Simulation summary

Compound; Symmetry; Functional; Result
Co₈FeHf₃; R3m; r2SCAN; "average Bader volume of Hf 13.3 Å³; average Bader volume of Fe 13.2 Å³; average Bader volume of Co 13.1 Å³"
Cr₂FePbF₈; P1̄; r2SCAN+U; "me* at 11° from b 0.71 m0; electron effective mass me* at 5° from a 0.79 m0; me* at 8° from the ab-plane normal 1.4 m0"
PaTlRbBr₆; P3̄1c; r2SCAN+rVV10 shifted to the HSE06 gap; "n∞ 1.75; high-frequency dielectric constant 3.07; refractive index n (λ = 589 nm) 1.78; long-wavelength birefringence 0.033; birefringence at 589 nm 0.035; Vd 34"
AuGeSi; Amm2; r2SCAN; "reflectance at 450 nm 50 %; reflectance at 550 nm 42 %; reflectance at 633 nm 41 %; reflectance at 650 nm 41 %"